Simulation summary

InGaZnO$_{4}$ (amorphous, low density, 5.24 g/cm³), Zn atom (bonded to 4 O; 2.76 Å from the defect) at an O vacancy (charge +2; the missing O was bonded to 3 In and 1 Zn; nearest metals In at 2.4 Å, In at 2.6 Å, Zn at 2.8 Å, In at 3.2 Å and Zn at 3.3 Å) by HSE06 on r2SCAN geometries (remark: such values missed their lab check; a learned potential made the glass; includes a lasting rearrangement of the glass) -> electric quadrupole interaction constant C_Q(⁶⁷Zn) 27.5 MHz